Computed values

[ωB97M-V//r2SCAN+rVV10] Zr(OiPr)4 adsorbed on α-cristobalite SiO2(101) with 4.9 single silanols per nm², molecularly adsorbed at 0.61 per nm² (remark: the same calculation in r2SCAN+rVV10 missed its lab check; counts from the monomer, though the vapour can be largely dimers; at best metastable, as a reacted form is lower in r2SCAN+rVV10): energy of adsorption, negative when adsorption is favorable = -1.67 eV
[CCSD(T)-corrected RPA+rSE//r2SCAN+rVV10] AlMe2Cl adsorbed on Si(111), with one CH3 on each top Si atom, coverage 0.87 per nm², intact (remark: not checked against measurements; counts from the monomer, though the vapour can be largely dimers): energy of adsorption, negative when adsorption is favorable = -0.42 eV